DFT results

TiSnNbTe₆ in Cm; PBE+D3(BJ) (remark: doubtful); electronic density of states near the Fermi level (within about 0.2 eV) 0.431 states/eV per atom
scandium orthotantalate (ScTaO₄) in P2₁/c; PBEsol (remark: without LO-TO splitting); highest-frequency Γ mode without LO–TO splitting 851 1/cm
ZrSSe in P3m1; rev-vdW-DF2; E_f -1.57 eV atom⁻¹
ordered LiTa₀.₅Nb₀.₅O₃ in R3̄, ε_biax = -1.2% in the (0001) plane; PET-OMAD-S (machine-learned potential); strain energy per atom 2.203 meV/atom; average in-plane stress (tensile positive) -2.831 GPa
HfZrNbN₃ in P3̄m1, ε_biax = -1.5% in the (0001) plane; PBEsol; strain along the (0001) plane normal 1.492 %
ordered InTe₀.₅Se₀.₅ in R3m, 8 GPa; PET-OMat-S+D3(BJ) (machine-learned potential); volume 26.8 Å³/atom
Ba₂LaNbO₆ in C2/m; PBEsol; D_calc 6.332 g/cm^3; average nearest-neighbor distance ⟨d_NN⟩ 2.167 Å; unit-cell parameter a 10.43 Å; unit-cell parameter b 6.037 Å; unit cell dimension c 6.130 Å; cell angle beta (conventional cell) 125.0 degrees
ordered Zr₀.₂₅Ti₀.₇₅O₂ in P2/m; PBE; shortest O nearest-neighbour distance 1.976 Å; largest O–ligand distance in the first coordination shell 2.137 Å
TaSnTe4, sheet, +1% biaxial strain in its plane; PET-OMAD-S (machine-learned potential); strain energy per atom 1.338 meV/atom; mean in-plane 2D stress (positive = tensile) 0.458 N/m
TaSi₄C₅ in P3m1; PBEsol; E_f -0.10 eV atom⁻¹
Li₂BaTa₂O₇ in I4/mmm; MACE-MPA-0+D3(BJ) (machine-learned potential); shear modulus (VRH average) 67.13 GPa; Hill Young's modulus E_H 167.8 GPa; C11 271.4 GPa; C12 149.5 GPa; C13 72.94 GPa; C33 89.90 GPa
ordered MgSe₀.₅Te₀.₅ in R3m; PBEsol; wavenumber of the lowest-lying optical phonon at the Brillouin zone centre (negative if imaginary) 43.90 1/cm